Computed values

ZrTiAg₈ [C2/m] by SevenNet-l3i5 (machine-learned potential) => B0 98 GPa
TiPd₇ [I4/mmm] by MEAM (force field) => B0 189 GPa
Ga₄SnSb₂Te [Fmm2] by DFT-r2SCAN => B0 47 GPa
SrBaCaNSb [Pmmm] by DFT-r2SCAN => B0 49 GPa
Ta₄VGe₃ [I4/mcm] by PET-OMAD-S (machine-learned potential) => B0 196 GPa
CaScPt₂Ga₂ [P-3m1] by DFT-PBEsol => B0 85 GPa
Cd₄Sn₂Se₃S₅ [Pm] by PET-MAD-S 1.6 (machine-learned potential) => B0 29 GPa
La₄Fe₂AlGaC₂ [I4/mmm] by MACE-MPA-0 (machine-learned potential) => B0 73 GPa
MnRuBiP₃ [Pm] by MACE-MPA-0 (machine-learned potential) => B0 86 GPa
CsSrBiBr₆ [P312] by PET-OMAD-S+D3(BJ) (machine-learned potential) (remark: doubtful: it relaxed to a cell whose proportions differ from the given one's by over 8%) => B0 14 GPa
La₅PbSiO₁₂ [C2] by DFT-PBEsol => B0 132 GPa
AlN [P4₂/mnm] by vdW-DF-cx => B0 179 GPa [experiment: AlN (wurtzite, P63mc): bulk modulus = 210 GPa (derived from measured elastic constants)]
Na₂Be₅Zn₃P₆ [Cm] by MACE-MPA-0 (machine-learned potential) => B0 62 GPa
gamma-Mg₂GeO₄ by DFT-r2SCAN => B0 182 GPa [experiment: bulk modulus = 179 GPa (spinel, single crystal, 298 K, adiabatic)]
MnNi₆Ga [P-6m2] by DFT-r2SCAN (remark: doubtful) => B0 193 GPa
La₈AgGa₂ [C2/m] by PET-MAD-S 1.6 (machine-learned potential) => B0 36 GPa